r2SCAN+rVV10 run on unsupported 12-cation-layer ZrO2 (011) slab cleaved from the centrosymmetric orthorhombic Pbcn phase, indices defined for lattice constants 5.0, 5.6, 5.2 Å, nothing adsorbed (remark: not checked against measurements; the Pbcn crystal isn't quite a minimum; it may have no barrier to the lower form; only metastable; the k-mesh can miss a band edge) finished: depth of the bulk conduction band minimum below the mean vacuum level of the two faces = 1.81 eV
one-shot HSE06 on r2SCAN+rVV10 orbitals and geometries run on unsupported 4-cation-layer (111) slab cleaved from ferroelectric o-HfO2 (Pca21), polar c axis, 45 Å² surface cell with 4 H2O adsorbed per face and 1 H⁺ moved from the P+ face to the P− face (remark: not checked against measurements; some molecules are loosely bound and turn easily; sensitive to the arrangement of H; the k-mesh can miss a band edge) finished: bulk-based EA of the positively polarized surface = 0.65 eV